A neutral Sb-on-Ga antisite defect in GaAl$_3$As$_2$Sb$_2$ (space group P-4m2, No. 115) (32-atom cell) was studied in r²SCAN+D3(BJ)-ATM, where its net spin moment of the cell equals 0.000 μB and its largest spin moment on one atom equals 0.000 μB.

a SrRhPdP$_2$(100) slab (space group I-4m2, No. 119) (6.2 Å film) was studied in r²SCAN, where its mean distance to the nearest neighbour equals 2.497 Å, its distance between the film's outermost nuclei equals 4.550 Å and its shortest distance between two atoms equals 2.317 Å.